formula, symmetry, case, theory, work function Φ [eV]
MnMg2SrN4, #31, "(100) surface, SrMnN2 termination above N", r²SCAN, 2.95
Ru2LaB2, #70, "(010) surface, B termination above LaRu2", r²SCAN, 3.89
Co2CaGe2, #139, "(101) surface, Ge termination above Co", r²SCAN, 4.59
Al12Fe7, #2, "(001) surface, half a layer of Al termination above Al, Al and Fe", r²SCAN, 4.32
FeCo2Si, #225, "(110) surface, FeCo2Si termination above FeCo2Si", r²SCAN, 4.87
HfCoGa, P-62m, "(10-10) surface, ending in half a plane of Ga over Co", r²SCAN, 4.33
RhLaAs, #109, "(112) surface, As termination above La", r²SCAN, 3.81
LaBa3B24, #123, "(001) surface, Ba termination above B, 4 B, B, Ba, B, 4 B, B and Ba", r²SCAN, 2.07
RhThSi3, #107, "(101) surface, Si termination above Si and Rh", r²SCAN, 4.89
Sc6CN2, #12, "(100) surface, ScN termination above Sc", r²SCAN, 2.69
BaPd2Sb2, P4/nmm, "(100) surface, ending in BaPd2Sb2 over BaPd2Sb2", r²SCAN, 3.83
Rh3P2, #115, "(100) surface, Rh2P termination above RhP", r²SCAN, 4.89
NiBiSe, #198, "(201) surface, Ni termination above BiSe2", r²SCAN, 4.50
Ni3PtSi4, Pm, "(011) surface, ending in 2 Si over 2 Ni", r²SCAN, 4.86
Ru3CoY2, #166, "(10-11) surface, Y termination above CoRu2", r²SCAN, 2.25
Pd3RuLa2Ge4, #115, "(001) surface, half a layer of La termination above Ge", r²SCAN, 2.22